First-principles data

PET-OMat-S (machine-learned potential) gives zinc at the gallium position (next to 1 As and 3 P) in Ga2In4P3As3 (Pm, #6) (1 in 4) a substitutional energy of 0.39 eV.
HISS gives indium at the silver position in Ta8Ag intermetallic (I4/mmm, #139) (1 in 5) an electronic density of states near the Fermi level (within about 0.4 eV) of 0.655 states/eV per atom.
r2SCAN meta-GGA gives Heusler AlCu2Sc (110) (8.7 Å film) an electronic density of states near the Fermi level (within about 0.2 eV) of 0.523 states/eV per atom.
r2SCAN meta-GGA predicts that the (001) surface plane of Pd2Au intermetallic (C2/c, #15) (11.6 Å film) has a surface formation energy of 1.24 J/m².
rVV10 predicts that a sheet of ScSb5Se6Te3 (Cm) (2 layers) (remark: doubtful) has an electron affinity χ of 4.14 eV.
r2SCAN meta-GGA predicts that a nanosheet of magnesium tin oxide (MgSnO2) (Pmm2, #25) (1 layer) (remark: doubtful) has an ionisation energy of 4.67 eV.
r2SCAN+rVV10 gives Sn substituting for Fe in Co2FeAl (Fm-3m) (1 in 8) an electronic density of states near the Fermi level (within about 0.4 eV) of 0.366 states/eV per atom, a spin polarization around the Fermi energy of 8.31 %, a total magnetic moment per cell of 36.15 μB and a largest local magnetic moment (spin contribution) of 2.971 μB.
DFT (PBEsol) predicts that Pb3SnCa2Sr2Te8 (C2/m, #12) has an E_form of -0.98 eV/atom.
PET-OMat-S (machine-learned potential) gives VRh2Ga intermetallic (P4/mmm, #123) (remark: without LO-TO splitting) a top zone-centre optical mode of 274 cm-1.
DFT (PBEsol) predicts that magnesium at the titanium position (12-fold site) in Ti6CuGa2 intermetallic (P-62m, #189) (1 in 18) has a substitutional energy of 0.40 eV.
HSE06 hybrid DFT gives a nanosheet of Pb4O2SBr2 (C2/m, #12) (1 layer) a m_e* of 0.33 m₀.
HSE06 hybrid DFT predicts that the neutral aluminum vacancy in CoCu6Al intermetallic (P4/mmm, #123) (32-atom cell) has an electronic density of states near the Fermi level (within about 0.4 eV) of 0.242 states/eV per atom, a total magnetic moment per cell of 0.000 μB and a largest local magnetic moment (spin contribution) of 2.015 μB.
DFT (PBEsol) gives neutral antisite cobalt on the yttrium sublattice (17-fold site) in Y3Co2Al9 intermetallic (C2/m, #12) (28-atom cell, from the pure elements) (remark: doubtful: it relaxed to a cell whose proportions differ from the given one's by over 8%) an energy of formation of 2.80 eV.
DFT (PBEsol) predicts that the (11-20) surface plane of magnesium beryllium phosphide (MgBe2P2) (P-3m1, #164) (12.7 Å film) has an ionisation energy of 4.68 eV.
HSEsol predicts that lithium uranium nitride (Li2UN2) (P-3m1, #164) has a largest local magnetic moment (spin contribution) of 1.604 μB.
r2SCAN+D3(BJ)-ATM predicts that a nanosheet of platinum vanadium telluride (PtV2Te6) (C2/m, #12) (1 layer) (remark: doubtful: it includes the strain energy of another functional's geometry) has an E_form of -0.34 eV/atom.
r2SCAN meta-GGA predicts that the neutral gold vacancy (next to 4 O) in gold oxide (AuO) (C2/c, #15) (32-atom cell) has an average outward breathing displacement of the defect's nearest neighbours of 0.293 Å and a displacement d_max of the most displaced host atom of 0.534 Å.
r2SCAN+SOC predicts that a neutral Sc vacancy (12-fold site) in Sc4CSe3 (Cmmm) (32-atom cell) has an electronic density of states near the Fermi level (within about 0.4 eV) of 0.323 states/eV per atom.
TM predicts that Cu2K4RaRb5Sb4 (Cm, #8) (far pair) (remark: doubtful: it includes the strain energy of another functional's geometry) has a pairwise interaction energy ΔE_int (positive = repulsive) of 0.370 eV.
r2SCAN+rVV10 gives neutral antisite copper on the nickel sublattice (site 2 of 2) in Ni2CuAl3 intermetallic (P21/m, #11) (24-atom cell, from the pure elements) an energy of formation of 0.92 eV.
r2SCAN meta-GGA gives a nanosheet of cobalt iodide (CoI3) (R-3, #148) (1 layer) a directionally averaged hole effective mass (harmonic mean) of 0.730 m₀.
vdW-DF2 predicts that neutral antisite copper on the phosphorus sublattice in CuNpPO (P4/nmm, #129) (32-atom cell, from the pure elements) (remark: doubtful: it includes the strain energy of another functional's geometry) has an energy of formation of 1.03 eV.
DFT (PBEsol) gives CuCd2P2O8 (001) (P-1, #2) (6.5 Å film) a largest local magnetic moment (spin contribution) of 0.612 μB.
DFT (PBEsol) gives the (100) surface plane of Ni8In intermetallic (I4/mmm, #139) (7.6 Å film) an electronic density of states near the Fermi level (within about 0.2 eV) of 1.724 states/eV per atom, a spin polarization around the Fermi energy of -78.71 % and a largest local magnetic moment (spin contribution) of 0.754 μB.
DFT (PBEsol) gives the (11-20) surface plane of beryllium hafnium silicide (BeHfSi) (P63/mmc, #194) (3.7 Å film) a surface formation energy of 2.43 J/m².
DFT (PBEsol) gives YHfNi (P4/nmm) (remark: without LO-TO splitting) a top zone-centre optical mode of 204 cm-1.
HSE06 hybrid DFT gives the neutral barium vacancy in Ba2Au4Ga3Sn intermetallic (P-4m2, #115) (30-atom cell) an electronic density of states near the Fermi level (within about 0.4 eV) of 0.375 states/eV per atom.
r2SCAN meta-GGA predicts that the (100) surface plane of ScPt2Zn intermetallic (I-4m2, #119) (3.8 Å film) has an avg. NN distance r_NN of 2.619 Å, a separation of the film's two opposite outermost atomic planes of 3.691 Å and a closest atom–atom distance of 2.580 Å.
BEEF-vdW predicts that Pt4Se3S (Pm-3m, #221) has a bulk modulus of 119 GPa.
HSE06 hybrid DFT predicts that TiFe2Al5 (I4/mmm) has an electronic density of states near the Fermi level (within about 0.2 eV) of 0.294 states/eV per atom, a spin polarization around the Fermi energy of -9.87 % and a largest local magnetic moment (spin contribution) of 2.850 μB.
DFT (PBEsol) gives germanium at the phosphorus position (site 1 of 3) in indium gallium phosphide (In3Ga2P5) (C2, #5) (1 in 15) a substitutional energy of 1.51 eV.
MS2 gives lanthanum palladium platinum germanide (La3PdPtGe4) (Cm, #8) an electronic density of states near the Fermi level (within about 0.4 eV) of 0.549 states/eV per atom.